{"formula": "Fe2IrB3", "sg": "R32", "xc": "HSE", "computed Eg [eV]": 0.00}
{"formula": "Ba6SiGeO2", "sg": "I-42m", "case": "+3% uniaxial strain along [110], other dimensions held", "xc": "HSE", "computed Eg [eV]": 0.33}
{"formula": "Ga2Sn4BiAs", "sg": "Aem2", "case": "+1.2% (001) biaxial strain", "xc": "r²SCAN", "computed Eg [eV]": 0.00}
{"formula": "ScSb2O4Cl", "sg": "P4/mmm", "xc": "HSE12", "computed Eg [eV]": 2.19}
{"formula": "K2PbF2I4", "sg": "I4/mmm", "xc": "HSE", "computed Eg [eV]": 1.26}
{"formula": "Li2In2Te3S", "sg": "C2", "xc": "GW (G0W0@r²SCAN)", "computed Eg [eV]": 2.64}
{"formula": "ZrTi2PdNi3P4", "sg": "Pm", "xc": "r²SCAN", "computed Eg [eV]": 0.00}
{"formula": "MoWC2", "sg": "P-6m2", "xc": "v2-sregTM", "computed Eg [eV]": 0.00, "expt.": "band gap = 0 eV (hexagonal, a metal, no gap)"}